Calculated properties

r²SCAN+rVV10 gives C16H16N2O2S (space group P-1, triclinic) a field gradient Vzz (S) of 20.3 ×10²¹ V/m², a field gradient's asymmetry (S) of 0.92, a quadrupole coupling size (S) of 34.0 MHz and a highest NQR line (S) of 19.2 MHz.